r²SCAN gives La3Al (Pm-3m) (remark: doubtful: it includes the strain energy of another functional's geometry) a ΔEf of -0.21 eV atom⁻¹.